Simulation summary

CuZn37PtInTe40 in Pm, monoclinic was studied in r2SCAN+rVV10, where its highest magnetic moment on any atom equals 0.56 Bohr magnetons, its net magnetization equals 0.00 T and its energetic preference for ferromagnetism over the lowest-lying alternative ordering equals -33.4 meV per magnetic atom.

A (110)-oriented surface of La3Sb3N in C2/m, monoclinic was studied in r2SCAN+rVV10, where its WF equals 3.04 eV.

Within G₀W₀@r2SCAN, Rb3HTe in Pm-3m is found to have a calculated G0W0 band gap of 4.71 eV.

A (130)-oriented surface of KPb12MoS14 in P1, triclinic was studied in r2SCAN+rVV10, where its γ_surf equals 0.42 J m-2.

Ta17Sb3Se4 in Cmm2, orthorhombic was studied in r2SCAN, where its cell volume per atom equals 19.4 Å^3/atom.

Within r2SCAN, from the Fermi surface, TiNiCu2 in Pmmn, orthorhombic is found to have a ⟨ħω_p⟩ of 3.72 eV.

Within G₀W₀@r2SCAN (with r2SCAN's spin-orbit coupling added), GaAl2Sb3 in Cc is found to have a calculated spin-orbit-corrected G0W0 minimum direct gap of 1.56 eV and a smallest vertical gap minus band gap by single-shot GW including spin-orbit effects of 0.00 eV.

Y2MoN4 in Pnma was studied in HSE06, where its calculated E_g equals 3.15 eV.

Within r2SCAN+rVV10, Mg4NiRh6Bi6 in Im-3m, cubic is found to have a heat of formation of -0.22 eV atom⁻¹.

The (10-10) surface of Mg4Zn2As2Te3 in P63/mmc was studied in r2SCAN+rVV10, where its γ_surf equals 0.69 J m-2.

TiMoTe2S2 in R-3m was studied in r2SCAN+rVV10, where its G-modulus equals 29 GPa and its elastic modulus equals 70 GPa.

LuSBr in Pmmn was studied in HSE06, where its calculated E_g equals 3.98 eV.